Simulation summary

Within PBEsol ΔSCF on r2SCAN geometries, H at an interstitial site adjacent to H at an interstitial site (H_i–H_i) in gallium monophosphide (GaP) (charge 0, atom: Ga with 4 P at 2.35 to 2.40 Å, 2.2 Å from the defect) (remark: such values missed their lab check, which had only other elements; one k-point can split like atoms by about 0.3 eV) is found to have a Ga 2p BE shift vs. pristine crystal of 0.01 eV. Within HSE06 ΔSCF on r2SCAN geometries, a Ga atom (neighbours O at 1.78, 1.85, 1.86 and 1.90 Å; nearest metal Ga at 2.85 Å) in amorphous Ga-Zn oxide (Ga:Zn = 2:1) (defect-free, quenched sample 7) (remark: not checked against measurements; a learned potential made the glass) is found to have a core-electron binding energy shift ΔCEBE of Ga 2p from the Ga mean in the defect-free film of -0.02 eV. A metal with a share of the trapped electrons at an O vacancy holding one H (charge -1; with two electrons trapped on metals) in amorphous In-Ga-Zn oxide (In:Ga:Zn = 1:1:4) was studied in r2SCAN ΔSCF (remark: not checked against measurements; a learned potential made the glass; without the cell's charged background, about 0.2 eV higher per unit of positive charge; some sites may ionize in a larger cell; some sites include a lasting rearrangement of the glass; most sites are probably less stable than at charge +1), where its average Ga 2p binding energy shift for 7 sites occupied by Ga, with respect to the Ga average in the defect-free film equals -0.52 eV, its Ga 2p BE shift vs. the defect-free film's Ga mean (lowest of 7 Ga sites) equals -1.26 eV and its Ga 2p BE shift vs. the defect-free film's Ga mean (highest of 7 sites occupied by Ga) equals 0.06 eV. Within r2SCAN ΔSCF, a Ga atom (with a share of the trapped electrons; neighbours O at 1.83, 1.85 and 1.85 Å; nearest metal In at 2.79 Å; 1.63 Å from the defect) at an O vacancy with one H 4.3 Å away (charge -1; as H on metal; the missing O was bonded to 1 In and 2 Ga; the metals nearest to the vacant site are Ga at 1.6 Å, Ga at 1.7 Å, In at 1.8 Å, Ga at 2.7 Å and Ga at 4.2 Å) in amorphous InGaO_x (In/Ga = 1/1) (remark: not checked against measurements; a learned potential made the glass; metals trap two of the electrons, and in HSE06 such forms are almost never as stable as charge +1; without the cell's charged background, about 0.2 eV higher per unit of positive charge) is found to have a core-electron binding energy shift ΔCEBE of Ga 2p from the Ga mean in the defect-free film of -0.54 eV. A Ga atom (with a share of the trapped electrons; neighbours O at 1.96, 2.00 and 2.15 Å; nearest metal In at 2.96 Å; 3.25 Å from the defect) at an O vacancy holding one H (charge -1; as H on metal; the missing O was bonded to 3 Ga; nearest metals Ga at 2.0 Å, Ga at 2.2 Å, Ga at 2.2 Å, Ga at 3.4 Å and In at 3.5 Å) in amorphous InGaO_x (In/Ga = 1/5) was studied in r2SCAN ΔSCF (remark: not checked against measurements; a learned potential made the glass; it may ionize in a larger cell; metals trap two of the electrons, and in HSE06 such forms are almost never as stable as charge +1; without the cell's charged background, about 0.2 eV higher per unit of positive charge), where its core-electron binding energy shift ΔCEBE of Ga 2p from the Ga mean in the defect-free film equals -0.85 eV. A Ga atom (bonded to 4 N at 1.94 to 1.96 Å; 4.3 Å from the defect's centre; 5.9 Å into the Al0.25Ga0.75N from the interface at the metal face (0001) of Al0.25Ga0.75N) at interstitial H (charge +1; 3.9 Å into the Al0.25Ga0.75N from the interface at the metal face (0001) of Al0.25Ga0.75N) in a stack of Si3N4/Al0.25Ga0.75N stack with interfaces on the polar Al0.25Ga0.75N faces was studied in PBEsol ΔSCF on HSE06 geometries (remark: atoms' shifts narrowly missed their lab check; one small model of the interface), where its EB(Ga 2p) − ⟨EB⟩(Ga 2p inside defect-free Al0.25Ga0.75N) equals 0.25 eV, its initial-state Ga 2p CLS vs. the mean line of the defect-free Al0.25Ga0.75N interior equals 0.23 eV and its Ga 2p core-level shift due to final-state screening, measured from the interior average of the Al0.25Ga0.75N with the defect absent equals 0.02 eV. Within LAK ΔSCF on r2SCAN geometries, a Ga atom (neighbours O at 1.85, 1.87, 1.90 and 1.90 Å; nearest metal Ga at 3.08 Å) in amorphous In-Ga-Zn oxide (In:Ga:Zn = 1:4:1) (defect-free, quenched sample 5) (remark: not checked against measurements; a learned potential made the glass) is found to have a core-electron binding energy shift ΔCEBE of Ga 2p from the Ga mean in the defect-free film of 0.29 eV. Substitutional Sb adjacent to substitutional Ga (SbGe–GaGe) in germanium (Ge) (at the measured lattice, charge 0, atom: Ga with 3 Ge at 2.41 Å and 1 Sb at 2.61 Å, part of the defect) was studied in HSE06 ΔSCF on r2SCAN geometries (remark: such values missed their lab check, which had only other elements; one k-point can split like atoms by about 0.3 eV), where its Ga 2p BE shift referenced to the gallium-on-germanium defect with charge -1 equals 0.45 eV. Within HSE06 ΔSCF on r2SCAN geometries, a Ga atom (neighbours O at 1.82, 1.83 and 1.83 Å; H at 1.64 Å; nearest metal Ga at 3.14 Å; 1.64 Å from the defect) at an O vacancy holding two H (charge +2; as one H on metal and a hydroxyl; the missing O was bonded to 1 In and 2 Ga; nearest metals Ga at 1.9 Å, In at 2.1 Å, Ga at 2.5 Å, In at 3.1 Å and Ga at 3.5 Å) in amorphous In-Ga-Zn-O (In:Ga:Zn = 2:3:1) (remark: not checked against measurements; a learned potential made the glass; without the cell's charged background, about 0.2 eV higher per unit of positive charge) is found to have a core-electron binding energy shift ΔCEBE of Ga 2p from the Ga mean in the defect-free film of 0.05 eV. Within HSE06 ΔSCF on r2SCAN geometries, a Ga atom (neighbours O at 1.80, 1.85 and 1.89 Å; H at 1.64 Å; nearest metal In at 3.36 Å; 1.64 Å from the defect) at interstitial H (charge -1; as H on metal; nearest metals Ga at 1.6 Å, In at 2.0 Å, In at 3.1 Å, In at 3.3 Å and In at 3.4 Å) in amorphous In-Ga-Zn-O (In:Ga:Zn = 4:1:1) (remark: not checked against measurements; a learned potential made the glass; usually not the lowest form at this charge; includes a lasting rearrangement of the glass; without the cell's charged background, about 0.2 eV higher per unit of positive charge) is found to have a core-electron binding energy shift ΔCEBE of Ga 2p from the Ga mean in the defect-free film of 0.07 eV. A Ga atom (with a share of the trapped electrons; neighbours O at 1.86, 1.90 and 1.95 Å; nearest metal Ga at 2.46 Å; 1.48 Å from the defect) at an O vacancy with one H 2.1 Å away (charge -1; as H on metal; the missing O was bonded to 3 Ga; the metals nearest to the vacant site are Ga at 1.5 Å, Ga at 1.7 Å, Ga at 2.5 Å, Ga at 3.5 Å and Zn at 3.5 Å) in amorphous GaZnO_x (Ga/Zn = 5/1) was studied in HSE06 ΔSCF on r2SCAN geometries (remark: not checked against measurements; a learned potential made the glass; metals trap two of the electrons; without the cell's charged background, about 0.2 eV higher per unit of positive charge), where its core-electron binding energy shift ΔCEBE of Ga 2p from the Ga mean in the defect-free film equals -0.64 eV. Within r2SCAN ΔSCF, a Ga atom (with a share of the trapped electrons; neighbours O at 1.88, 1.92 and 1.99 Å; nearest metal Zn at 2.55 Å; 1.58 Å from the defect) at an O vacancy with one H 3.1 Å away (charge -1; as H on metal; the missing O was bonded to 1 Ga and 2 Zn; the metals nearest to the vacant site are Zn at 1.6 Å, Ga at 1.6 Å, Zn at 2.2 Å, Zn at 2.6 Å and In at 3.3 Å) in amorphous In-Ga-Zn-O (In:Ga:Zn = 2:1:1) (remark: not checked against measurements; a learned potential made the glass; the structure isn't a minimum in HSE06; it may ionize in a larger cell; metals trap two of the electrons, and in HSE06 such forms are almost never as stable as charge +1; without the cell's charged background, about 0.2 eV higher per unit of positive charge) is found to have a core-electron binding energy shift ΔCEBE of Ga 2p from the Ga mean in the defect-free film of -0.71 eV. A Ga atom (bonded to 4 O at 1.85 to 1.93 Å; 2.3 Å from the defect's centre; 1.1 Å into the amorphous InGa3Zn2O8 from the interface) at an O vacancy with added 2 H (charge +4; 0.4 Å into the amorphous Al2O3 from the interface) in a stack of amorphous Al2O3 film on amorphous InGa3Zn2O8 was studied in PBEsol ΔSCF on HSE06 geometries (remark: atoms' shifts narrowly missed their lab check; one small model of the interface; includes a wider rearrangement of the stack; an unsure alignment; the passivant doesn't stay bonded at the defect), where its Ga 2p chemical shift relative to the same atom in the absence of the defect equals 0.61 eV, its Ga 2p core-level shift in the initial-state approximation, with respect to the same atom in the absence of the defect equals 0.68 eV and its final-state contribution to the Ga 2p core-level shift relative to the same atom without the defect equals -0.07 eV. A Ga atom (bonded to 3 N at 1.86 to 1.87 Å; 2.4 Å from the defect's centre; 3.4 Å into the Al0.25Ga0.75N from the interface at the N face (000-1) of GaN) at an N vacancy (charge +3; 4.1 Å into the Al0.25Ga0.75N from the interface at the N face (000-1) of GaN) in a stack of epitaxial Al0.25Ga0.75N on GaN(0001) with no misfit strain relaxation was studied in HSE06 ΔSCF (remark: atoms' shifts narrowly missed their lab check; one small model of the interface; the alloy is an ordered stand-in; includes this model's interface dipole), where its EB(Ga 2p) − ⟨EB⟩(Ga 2p inside defect-free GaN) equals 2.03 eV. Within HSE06 ΔSCF, a Ga atom (bonded to 3 N at 1.93 to 1.97 Å; 1.9 Å from the defect's centre; 1.7 Å into the GaN from the interface at the N face (000-1) of GaN) at an N vacancy (charge +1; 0.9 Å into the GaN from the interface at the N face (000-1) of GaN) in a stack of Al2O3/GaN(0001) (remark: atoms' shifts narrowly missed their lab check; one small model of the interface; the glass has partly ordered) is found to have an EB(Ga 2p) − ⟨EB⟩(Ga 2p inside defect-free GaN) of 0.52 eV. Within PBEsol ΔSCF on HSE06 geometries, a Ga atom (bonded to 4 O at 1.82 to 1.95 Å; 3.2 Å from the defect's centre; 3.3 Å into the amorphous InGaZnO4 from the interface) at an O vacancy with 2 N in place of 2 O beside it (charge +2; 1.1 Å into the amorphous InGaZnO4 from the interface) in a stack of amorphous SiO2 on amorphous InGaZnO4 (remark: atoms' shifts narrowly missed their lab check; one small model of the interface; includes a wider rearrangement of the stack; an unsure alignment) is found to have a ΔBE(Ga 2p) vs. the interior mean of defect-free amorphous InGaZnO4 of 0.54 eV, a Ga 2p core-level shift in the initial-state approximation, relative to the average for atoms inside the amorphous InGaZnO4 in the absence of the defect of 0.58 eV and a screening contribution to the Ga 2p binding-energy shift with respect to the average inside the a-InGaZnO4 without the defect of -0.04 eV.